Calculated properties

Within PET-OMat-S (machine-learned potential), rhombohedral Al₃InNSb₃ in R3m (remark: doubtful: the cell is unstable against strain in DFT) is found to have an elastic constant C44 of 23.38 GPa, a Voigt-Reuss-Hill Poisson ratio ν_VRH of 0.313, a longitudinal sound velocity vl (polycrystalline) of 4.278 km s⁻¹, a transverse elastic wave velocity in the polycrystal of 2.233 km s⁻¹ and a Debye temperature from elastic constants of 253.8 K.
rhombohedral Cd₃HgS₂Se₂ in R3m (ε_biax = +3% in the (101̄0) plane) was studied in r2SCANh, where its calculated energy band gap equals 0.9 eV.
hexagonal Cd₃SeTe₂ in P6₃mc was studied in DFT (r2SCAN), where its formation energy per atom equals -0.6 eV/atom.
monoclinic NaS₅Tl in Cm was studied in DFT-PBEsol (remark: without LO-TO splitting), where its highest-frequency Γ mode without LO–TO splitting equals 465 1/cm.
tetragonal Ag₂CdSe₄Si in I4̄2m (under uniaxial strain of -1% in the [001] direction) was studied in DFT (r2SCAN), where its V/N equals 26 Å^3/atom.
Within MACE-MPA-0 (machine-learned potential), Rb2TlInO4 in P2/m is found to have a K0 of 72 GPa.
tetragonal GaGeNi in P4/nmm was studied in DFT-PBEsol, where its electronic density of states near the Fermi level (within about 0.4 eV) equals 0.383 states/eV per atom and its Γ-point frequency of the computational cell's topmost phonon branch equals 268.7 1/cm.
Within DFT (r2SCAN), TiRuTe in F-43m is found to have a V/N of 19 Å^3/atom.
V3NbC2N2 in Pmm2 was studied in DFT (LDA), where its magnetic moment equals 0.0 Bohr magnetons per atom.
Ti5Pt3 in P-4m2 was studied in PET-MAD-S 1.6 (machine-learned potential), where its G_VRH equals 73.46 GPa, its Young's modulus (Voigt–Reuss–Hill average) equals 192.4 GPa, its elastic constant C11 equals 283.1 GPa, its elastic constant C12 equals 105.3 GPa, its elastic constant C13 equals 110.7 GPa and its elastic constant C33 equals 298.6 GPa.
Within TASK, tetragonal germanium disulphide (GeS₂) in I4̄2d is found to have a calculated minimum direct band gap of 3.671 eV.
SnWS4 in R3m was studied in r2SCAN+rVV10, where its V/N equals 20 Å^3/atom.
Within DFT-PBEsol, monoclinic LiNaSe₃Zr in C2/m (ε_biax = +1.6% in the (001) plane) is found to have a strain energy per atom of 3.044 meV per atom and a mean in-plane normal stress in the tension-positive convention of 1.371 GPa.
Within DFT (r2SCAN), tetragonal tungstia (WO₃) in P4̄2₁m (remark: without LO-TO splitting) is found to have a highest-frequency Γ mode without LO–TO splitting of 1059 1/cm.
Within DFT-PBEsol, rhombohedral C₂GaKO₆ in R3̄ (with the lattice vectors of KAlC₂O₆) is found to have a static dielectric constant κ of 7.
tetragonal AlNi₂ in I4/mmm was studied in DFT (r2SCAN) (remark: without LO-TO splitting), where its highest-frequency Γ mode without LO–TO splitting equals 336 1/cm.
cubic BCu₆Y₂ in Fm3̄m was studied in r2SCAN+rVV10, where its formation energy per atom equals 0.0 eV/atom.
monoclinic Br₄GeK₂ in C2/m (with the lattice vectors of K₂SnBr₄) was studied in hybrid DFT (HSE06), where its average nearest-neighbor distance ⟨dNN⟩ equals 3.008 Å and its mean Ge-site bond distance (CN = 6) equals 2.880 Å.
Within hybrid DFT (HSE06), tetragonal Ta₃V in P4/mmm is found to have a formation energy per atom of 0.1 eV/atom.
monoclinic Cu₂In₂MgS₅ in Cm was studied in hybrid DFT (HSE06), where its calculated energy band gap equals 1.3 eV.
Ag2Ga2S3Te in C2 (+1.5% biaxial strain in the (010) plane) was studied in OFR2, where its strain energy per atom equals 1.493 meV per atom and its mean in-plane normal stress in the tension-positive convention equals 0.859 GPa.
In3AlAs4 in Pm was studied in DFT-PBEsol (remark: without LO-TO splitting), where its highest-frequency Γ mode without LO–TO splitting equals 334 1/cm.
Within rVV10, orthorhombic NbTa₃Ti₂W₆ in Immm is found to have an electronic density of states near the Fermi level (within about 0.4 eV) of 0.962 states/eV per atom.
Within rMS-RPBEl, tetragonal Cl₄CsF₂KMn in I4̄m2 is found to have a largest local spin magnetic moment μ_spin of 2.901 μ_B.